| formula | symmetry | case | theory | bulk elastic modulus [GPa] |
|---|---|---|---|---|
| Ni2FeTaO6 | R3 | - | PET-OMat-S (machine-learned potential) | 180 |
| AuLiRb₂H₆ | I4/mmm | - | MACE-MPA-0 (machine-learned potential) | 15 |
| LiBa2RuO6 | I4/mmm | on the lattice of LiSr2RuO6 | DFT (PBEsol) | 146 |
| Na₂CsAs | R3m | - | MACE-MPA-0 (machine-learned potential) | 12 |